* aqueous [Co(HO2)(O2)(H2O)4], octahedral, quintet, ligand bound by 2 O, protonated at O; ligand, in any protonation state: peroxide: ωB97M-V/SMD//B3LYP-D4 with no outer waters (remark: a ligand is largely a radical, so the oxidation state is only formal) HOMO energy -8.608 eV, LUMO energy (may be a diffuse state) 0.222 eV, solvation free energy (continuum model) -225.1 kJ mol⁻¹, total dipole moment 16.86 D
* [SrF(OH)(H$_2$O)$_6$] dissolved in water, distorted dodecahedral, singlet: ωB97M-V/SMD//B3LYP-D4 with no outer waters HOMO energy -9.851 eV, LUMO energy (may be a diffuse state) 0.425 eV, solvation free energy (continuum model) -199.0 kJ mol⁻¹, total dipole moment 6.96 D
* [Pt(C$_3$H$_4$N$_2$)(OH)(H$_2$O)$_2$]+ in water, square planar, singlet, ligand bound by 1 ring N, protonated at ring N; ligand, in any protonation state: imidazole: ωB97M-V/SMD//B3LYP-D4 with no outer waters HOMO energy -9.230 eV, LUMO energy (may be a diffuse state) 0.548 eV, solvation free energy (continuum model) -294.4 kJ mol⁻¹, dipole moment about the center of mass 6.92 D
* [Ru(HCO$_3$)(OH)(H$_2$O)$_4$]+ in water, octahedral, doublet, ligand bound by 1 O, protonated at O; ligand, in any protonation state: carbonate: ωB97M-V/SMD//B3LYP-D4 with no outer waters HOMO energy -9.327 eV, LUMO energy (may be a diffuse state) -0.574 eV, solvation free energy (continuum model) -387.2 kJ mol⁻¹, dipole moment about the center of mass 14.82 D